Computed values

* rutile VO2 (P42/mnm): PBEsol+U near-Fermi-level density of states (DOS, window half-width ≈ 0.2 eV) 0.544 states/eV per atom, spin polarization near the Fermi level 100 %, maximum spin magnetic moment on a single atom 1.174 μB